Simulation summary

(101) surface of α-cristobalite SiO₂ with 4.9 Q³ silanols per nm², reaction O-H* + Ti(C5Me5)(OMe)3 → O-Ti(C5Me5)(OMe)2* + MeOH (first ligand exchange), 1.63 nm² cell
functional: transition-state theory on HSE06-D3(BJ)//r2SCAN+rVV10
remark: r2SCAN+rVV10 missed its lab check on barriers
log10 of the rate constant (s⁻¹) for reaction from the adsorbed state at 100 °C: 8.7
log10 of the rate constant (s⁻¹) for reaction from the adsorbed state at 200 °C: 9.6
log10 of the rate constant (s⁻¹) for reaction from the adsorbed state at 300 °C: 10.1
log10 of the rate constant (s⁻¹) for reaction from the adsorbed state at 400 °C: 10.5